First-principles data

With rev-vdW-DF2, we obtain for hexagonal NbS4Ti (No. 187) a density of states within about 0.2 eV of the Fermi energy of 0.561 states/eV per atom.
Calculations on a sheet of AsGa with WC (remark: doubtful) yield a density of states within about 0.2 eV of the Fermi energy of 0.113 states/eV per atom.
Calculations on Ga2Se2Te (R3m) with r2SCAN+D4 yield a density of states within about 0.2 eV of the Fermi energy of 0.266 states/eV per atom.
With r2SCAN+rVV10, we obtain for monoclinic PtSe2TaTe2 (No. 10) a density of states within about 0.2 eV of the Fermi energy of 0.607 states/eV per atom.
With GGA-PBE, we obtain for Hf3AlN (Cmcm) (+1.5% biaxial strain in the (001) plane) a density of states within about 0.2 eV of the Fermi energy of 0.486 states/eV per atom, an E_strain of 6.272 meV per atom and an avg. in-plane stress (+ = tension) of 3.957 GPa.
Calculations on tetragonal Fe3Mn (No. 123) with PW91 yield a density of states within about 0.2 eV of the Fermi energy of 0.927 states/eV per atom, a ⟨vF⟩ of 2.619 10⁵ m/s, a spin polarisation near the Fermi level of 42.27 % and a largest local spin magnetic moment μ_spin of 2.366 μ_B.
With optB88-vdW, we obtain for trigonal NbSe3TeW (No. 156) a density of states within about 0.2 eV of the Fermi energy of 0.679 states/eV per atom.
Calculations on cubic AgCuPt2 (No. 225) with WC yield a density of states within about 0.2 eV of the Fermi energy of 0.999 states/eV per atom and a ⟨vF⟩ of 3.015 10⁵ m/s.
Calculations on rhombohedral BiCuTe2 (No. 160) with AM05 yield a density of states within about 0.2 eV of the Fermi energy of 0.278 states/eV per atom.
With PBE+D3(BJ), we obtain for hexagonal MoReS4 (No. 187) (at a pressure of 6 GPa) a density of states within about 0.2 eV of the Fermi energy of 0.458 states/eV per atom.
With GGA-PBEsol, we obtain for trigonal LiMnOS (No. 156) a density of states within about 0.2 eV of the Fermi energy of 0.295 states/eV per atom, a ⟨vF⟩ of 2.635 10⁵ m/s, a spin polarisation near the Fermi level of -39.03 % and a largest local spin magnetic moment μ_spin of 1.880 μ_B.
With WC, we obtain for tetragonal C2Ca3Cd2Hf3 (No. 115) a density of states within about 0.2 eV of the Fermi energy of 0.863 states/eV per atom.
With revPBE, we obtain for MoAl (Cmmm) a density of states within about 0.2 eV of the Fermi energy of 0.576 states/eV per atom and a ⟨vF⟩ of 6.154 10⁵ m/s.
Calculations on hexagonal ordered Ni2Ge0.5Si0.5 (No. 187) with MS2 yield a density of states within about 0.2 eV of the Fermi energy of 0.579 states/eV per atom.
With GGA-PBE, we obtain for orthorhombic Ge6PbSi (No. 38) (-1.6% [010] uniaxial strain) (remark: doubtful: the k-mesh, or the interpolation on it, may be too coarse) a density of states within about 0.2 eV of the Fermi energy of 0.077 states/eV per atom.
With LDA, we obtain for hexagonal MnTe (No. 194) (+2.4% isotropic strain within the (0001) plane) (remark: doubtful) a density of states within about 0.2 eV of the Fermi energy of 0.257 states/eV per atom.
With r2SCAN+rVV10, we obtain for a sheet of VPS4 a density of states within about 0.2 eV of the Fermi energy of 0.311 states/eV per atom.
Calculations on orthorhombic LaLiP2Pb (No. 47) with WC yield a density of states within about 0.2 eV of the Fermi energy of 0.286 states/eV per atom.
Calculations on orthorhombic ordered Hf0.5Ti0.5Ge (No. 51) (-1.2% [001] uniaxial strain) with GGA-PBE yield a density of states within about 0.2 eV of the Fermi energy of 0.490 states/eV per atom.
With WC, we obtain for NiSi (Pmmn) (+1.2% uniaxial strain along [010]) a density of states within about 0.2 eV of the Fermi energy of 0.274 states/eV per atom and a ⟨vF⟩ of 5.746 10⁵ m/s.
Calculations on hexagonal SSn (No. 194) with r²SCAN yield a density of states within about 0.2 eV of the Fermi energy of 0.171 states/eV per atom and a ⟨vF⟩ of 6.418 10⁵ m/s.
Calculations on TaNbAsP (Imm2) (at 10 GPa) with GGA-PBE yield a density of states within about 0.2 eV of the Fermi energy of 0.157 states/eV per atom.
Calculations on a sheet of NbSe2 (+1% biaxial strain in its plane) with r²SCAN yield a density of states within about 0.2 eV of the Fermi energy of 0.969 states/eV per atom, an E_strain of 2.647 meV per atom and a mean in-plane stress (σxx + σyy)/2 (negative in compression) of 1.244 N/m.
Calculations on tetragonal Co3Ir3MoTi (No. 115) (+1% isotropic strain within the (001) plane) with PW91 yield a density of states within about 0.2 eV of the Fermi energy of 0.683 states/eV per atom.
With GGA-PBE, we obtain for cubic K (No. 229) (at a pressure of 4 GPa) a density of states within about 0.2 eV of the Fermi energy of 0.684 states/eV per atom, a ⟨vF⟩ of 7.767 10⁵ m/s, an orientationally averaged unscreened plasma frequency of 4.799 eV and an orientation-averaged ρλ product of 16.50 10⁻¹⁶ Ω m². Experimentally, K (bcc, Im-3m) at ambient pressure has a plasma energy of 3.72 eV (optical).
With revTPSS, we obtain for hexagonal Co3GeSi2Ti3 (No. 174) (+1.2% [1-100] uniaxial strain) a density of states within about 0.2 eV of the Fermi energy of 0.758 states/eV per atom.
Calculations on orthorhombic IrO4W (No. 65) (-1.6% [010] uniaxial strain) with optB88-vdW yield a density of states within about 0.2 eV of the Fermi energy of 0.307 states/eV per atom, an E_strain of 3.663 meV per atom and a uniaxial tensile stress (negative in compression) of -6.113 GPa.
With r²SCAN, we obtain for orthorhombic ordered Sn0.4Ge0.3Si0.3 (No. 44) (+0.75% [001] uniaxial strain) (remark: doubtful) a density of states within about 0.2 eV of the Fermi energy of 0.050 states/eV per atom.
With r2SCAN+rVV10, we obtain for trigonal SSe3TaW (No. 156) ((0001) in-plane biaxial strain of +2.25%, no out-of-plane cell relaxation) a density of states within about 0.2 eV of the Fermi energy of 0.413 states/eV per atom.
With GGA-PBEsol, we obtain for rhombohedral Al2LaN4Sc (No. 166) (remark: doubtful) a density of states within about 0.2 eV of the Fermi energy of 0.093 states/eV per atom.
With LDA (VWN), we obtain for hexagonal InS (No. 194) (hexagonal wurtzite as starting point) a density of states within about 0.2 eV of the Fermi energy of 0.483 states/eV per atom and a ⟨vF⟩ of 5.718 10⁵ m/s.
With GGA-PBEsol, we obtain for rock-salt NTi (No. 225) (+1% [110] uniaxial strain) a density of states within about 0.2 eV of the Fermi energy of 0.406 states/eV per atom, a ⟨vF⟩ of 7.251 10⁵ m/s, an E_strain of 1.226 meV per atom and a uniaxial tensile stress (negative in compression) of 4.568 GPa.